Computed values

According to transition-state theory with Eckart tunneling on PBE0-D3(BJ)//ωB97X-D3(BJ), the gas-phase ligand exchange Rh(C2H4)2(acac) + GeH4 → RhH(C2H4)2 + GeH3OC(CH3)(CHC(CH3)(O)) (acac: acetylacetonate) (remark: not checked against measurements; a far lower saddle may exist) has a log₁₀ of the rate coefficient in cm³ molecule⁻¹ s⁻¹ at 100 °C in the high-pressure limit of -32.4, a log₁₀ of the rate coefficient in cm³ molecule⁻¹ s⁻¹ at 200 °C in the high-pressure limit of -28.4, a log₁₀ of the rate coefficient in cm³ molecule⁻¹ s⁻¹ at 300 °C in the high-pressure limit of -25.7 and a log₁₀ of the rate coefficient in cm³ molecule⁻¹ s⁻¹ at 400 °C in the high-pressure limit of -23.8. According to rev-vdW-DF2, the decomposition step of surface-bound cyclic CH₂CH₂CH₂CHCH to cyclic CH₂CH₂CHCHCH plus adsorbed H on Al/Ru-terminated RuAl(110) has a C-H bond length in the transition state (breaking bond) of 1.48 angstrom, a magnitude of the imaginary frequency at the transition state in the rigid-slab approximation of 726 cm⁻¹, a q_Bader(ads) at the TS of -0.39 e and a zero-point vibrational energy correction to the forward reaction barrier of -0.13 eV. At the PBEsol ΔSCF on r2SCAN+rVV10 geometries level, a Br atom (bonded to Ti, and to Ru of the surface) of intact adsorbed TiBr4 on Ru(0001) with a quarter monolayer of atomic oxygen adsorbed at hcp hollows in a (2×2) arrangement (surface coverage 0.99 nm⁻²) (remark: its lab check passed, but had no case like this; partly dissociated, with a bond stretched by over 18%; at best metastable, as a reacted form is lower; a bond of the surface opens) shows a Br 3d5/2 core-level binding energy relative to EF (calibrated against one experimental peak) of 68.81 eV. According to LC-ωPBE-D3(BJ)/SMD//B3LYP-D4, hydrolysis of the silicon-oxygen (Si-O) bond of the SiO₂ model cluster Si(OSiH₃)₂F-OSiH₃ in water, promoted by ethanoic acid (3 additional explicit water molecules, 1 M etchant, associative mechanism) (remark: this method missed its lab check; the change with temperature is unreliable) has a log10 of the per-bond transition state theory rate in s⁻¹ at 80 °C in 1 M etchant of 2.4. At the CCSD(T)//ωB97X-D3(BJ) level, the gas-phase ion-pair formation e⁻ + SnCl2(NMe2) → SnCl(NMe2)⁺ + Cl⁻ + e⁻ (remark: not checked against measurements; a structure keeps a stray imaginary mode) shows a thermodynamic energy threshold E_thr at 0 K of 6.55 eV. According to HSE06, La,P-codoped polar orthorhombic Hf₀.₅Zr₀.₅O₂ (Pca2₁) with 3.12% La and 3.12% P on the cation sites (σ = 0, single SQS configuration, Hf₁₅Zr₁₅LaPO₆₄) (remark: not checked against measurements) has a Hill average of the bulk modulus, KH of 191 GPa and an arithmetic mean of the Voigt and Reuss shear moduli of 96 GPa. According to ωB97M-V//r2SCAN+rVV10, CO₂ adsorbed on hydroxylated bixbyite In₂O₃(111) with 3.4 × 10¹⁴ bridging OH per cm² (0.56 intact molecules per nm²) (remark: not checked against measurements; a bond of the surface opens) has an adsorbate binding energy Eb (more negative = stronger binding) of -1.01 eV. At the r2SCAN ΔSCF on HSE06 geometries level, an N atom (bonded to 3 Ga at 1.87 to 1.88 Å; 3.6 Å from the defect's centre; 0.8 Å into the GaN from the interface at the N face (000-1) of GaN) at a Si dangling bond (backed by three N) (charge 0; spin moment 1 μB; 1.0 Å into the amorphous Si3N4 from the interface at the N face (000-1) of GaN) in a stack of Si₃N₄/GaN stack with interfaces on the polar GaN faces (remark: atoms' shifts narrowly missed their lab check; one small model of the interface; the mean of any spin-split line) shows a N 1s BE shift (reference: mean line position inside defect-free GaN) of -0.85 eV. According to HSE06, Mg on the Al site next to F on the O site in theta-aluminum oxide (C2/m) (charge +1, spin 1/2, on the O site with 3 Al at a mean 1.83 Å and the Al site with 6 O at a mean 1.93 Å, about C1 symmetry, nucleus: O with 2 Al at 1.73 Å and 1 Mg at 1.93 Å, 2.82 Å from the atom with the most spin) (remark: HSE06, which gave the structure, may spread the hole too far) has a Fermi contact hyperfine coupling a_iso of ¹⁷O of -4.59 MHz, a ¹⁷O dipolar hyperfine coupling T (A∥ = a_iso + 2T) of -5.23 MHz, an eQV_zz/h at the ¹⁷O nucleus of 3.18 MHz, a η of 0.24, a ∫(ρ↑ − ρ↓) dV over the atom's Voronoi cell of 0.028 electrons and a s-orbital spin population in the atom's PAW sphere of 0.001 electrons. At the HSE06 ΔSCF on r2SCAN+rVV10 geometries level, a C atom (bonded to H and 2 O) of intact adsorbed HCOOH on fluorinated monoclinic HfO₂(001) with 7.6 × 10¹⁴ bridging F atoms/cm² (surface coverage 0.95 nm⁻²) (remark: its lab check passed, but had no case like this; one of several forms of this termination; the surface is metastable, as it has a lower form; less sure, as electrons probably drifted into a level that the hole pulls down) shows a binding energy Eb of the carbon 1s level with respect to the vacuum level of the surface without adsorbates (calibrated to one measured line) of 295.61 eV. According to r2SCAN on r2SCAN+rVV10 geometries, a C atom (bonded to 3 H and C; C-C 1.53 Å) of intact adsorbed acetylacetone (enol) on hydroxylated wurtzite ZnO(0001), with 5.6 bridging OH per nm² (coverage 0.92 per nm²) (remark: the slab has an unscreened polarization field; at best metastable, as a reacted form is lower; a bond of the surface opens) has a ground-state Bader charge of C of 0.04 e, a QTAIM charge of C in the presence of the core hole, including the hole's charge of -1.08 e and a ΔN_Bader of the adsorbate (core-hole state minus ground state, overestimates charge transfer) of 0.23. At the HSE06 on r2SCAN+rVV10 geometries level, HfS2 (P-3m1) with N on 5.56% of the S sites (1.7×10²¹ cm⁻³) (bulk layered crystal, periodic array of neutral dopants, at the undoped r2SCAN+rVV10 lattice, no spin-orbit coupling) (remark: not checked against measurements) shows a number of free holes contributed by each dopant atom of 1 and a calculated Eg (undoped host) of 1.850 eV.